Computed values

C vacancy near the interface of SiO₂ on the (11̄00) face of 4H-SiC, in 4H-SiC, 1.2 Å from interface 2, site coordinated by 4 Si by DFT-HSE06 (remark: one site in one model; not converged with the cell's size; this method missed its lab check) → thermodynamic transition level ε(+2/0) relative to the 4H-SiC valence band maximum 1.34 eV, ε(+2/0) relative to the conduction band minimum of 4H-SiC, measured downward 1.79 eV, (+2/0) charge transition level above the VBM of amorphous SiO₂ 3.84 eV, depth of the (+2/0) defect level below the conduction band edge of amorphous SiO₂ 3.63 eV